formula	case	theory	remark	energy of the segregated solute minus that of the solute on a substitutional site in bulk CoSi [eV]
Al on the Co site at the coincidence interface between B20 CoSi(001) and O-terminated α-quartz SiO₂(0001)	solute on the most open Co site, one per 1.54 nm², 8:7 cell match, 0° rotation, SiO₂ strain 2.9% and 1.8%	DFT-r2SCAN	not checked against measurements; an idealized interface, with no sites tried inside the SiO2; the partner has distorted; r2SCAN probably overstates its magnetism; the host has moments that may be an artifact; the interface was relaxed in a higher electronic state	-2.11
copper substituting for silicon at the coincidence interface of B20-structure CoSi(001) with Ta-terminated TaN(0001) of WC type	substitutional on Si (1.3 Å from the interface plane, one solute per 1.54 nm²), 8:21 commensurate cells, misorientation 0°, TaN strains -0.5% and -1.5%	DFT-r2SCAN	not checked against measurements; an idealized interface, with no sites tried inside the TaN; r2SCAN probably overstates its magnetism; the host has moments that may be an artifact; the interface was relaxed in a higher electronic state	-0.85